Simulation summary

MgO in Fm-3m, +6.75% shear strain between [001] and [110] | PBEsol on HSE06 bands + spin-orbit coupling | electron mobility averaged over all directions at 300 K 296.3 cm2/V·s [lab value: unstrained MgO (rocksalt, Fm-3m): electron mobility 10 cm²/(V s) (300 K, Hall mobility)]
NiSi3P4 in I-42m, No. 121, (001)-plane biaxial strain: -1.5% | PBEsol | strain component in the direction normal to (001) 1.443 %